r²SCAN run on Mg:ZrO2 in the antipolar Pbca phase, 3.12 cation% Mg, with compensating V_O on 1.56% of O sites, Zr31MgO63 SQS supercell, one configuration, matched to the polar phase's (111) plane at -2% biaxial strain, own lowest-energy orientation (remark: not checked against measurements) finished: energy difference from the polar Pca2_1 film, E − E_film(Pca2_1) = -14.2 meV per formula unit